## TiGe(001) in Pnma
DFT-r2SCAN results
work function: 4.12 eV

## FeB-type ZrSi
derived from r²SCAN and from the RPA on formation and cohesion (on r²SCAN's orbitals) results
volumetric heat of formation (RPA, exothermic positive): 8.42 kJ/cm³

## GeSb4Se7 in P-3m1
vdW-DF-cx results
density: 5.99 g/cm^3
decomposition energy ΔE_d (compound minus competing phases): -3 meV atom⁻¹
DOS at E_F: 0.00 per eV per atom

## Mg₂MnGa₃ in Cmcm
DFT-r2SCAN results
net spin moment: 0.00 μB per atom

## Cu₃MgV₄O₁₄ in P1
r²SCAN+U+rVV10 results
remark: the magnetic order is undecided
largest site-resolved magnetic moment: 0.73 μ_B
magnetisation μ_0M: 0.04 T
FM stabilisation energy against the most favourable competing order: -5 meV per magnetic atom

## Ca₂CoIrO₆(10-1) in P2₁/c
DFT-r2SCAN results
surface energy per unit area: 1.29 J m-2

## Cs₂KSbBr₆ in Fm-3m
DFT-r2SCAN results
cell volume per atom: 41.0 Å^3/atom

## PF5 in P63/mmc, (11-23) surface
r²SCAN+rVV10 results
surface energy per unit area: 0.13 J m-2

## Zn₃MnS₄ in P-4m2
DFT-HSE06 results
computed band-gap energy: 3.48 eV

## bcc V, no spin
DFT-r2SCAN results
ΔH_f: 0.00 eV/atom

## HfVGe in I4/mmm, (001) surface
DFT-r2SCAN results
work function: 3.14 eV

## Li₂BaGa₂Ge₂(0001) in R-3m
DFT-r2SCAN results
work function: 1.87 eV